Simulation summary

Q: What does DFT-PBE give for ScLaAl<sub>2</sub>O<sub>6</sub> [P-3m1, No. 164]?
A: The elastic constant C<sub>13</sub> is 144.4 GPa, the elastic constant C<sub>33</sub> is 265.1 GPa, the elastic constant C<sub>44</sub> is 115.7 GPa, the Poisson's ratio ν<sub>H</sub> in the Hill approximation is 0.320, the v<sub>L</sub> (polycrystal) is 7.468 km s⁻¹ and the transverse acoustic velocity v<sub>T</sub> in polycrystalline form is 3.847 km s⁻¹.

Q: What does PBE+U give for Na<sub>2</sub>Co<sub>2</sub>Ge<sub>2</sub>O<sub>7</sub> [Ama2, No. 40]?
A: The ΔE<sub>f</sub> is -1.90 eV/atom.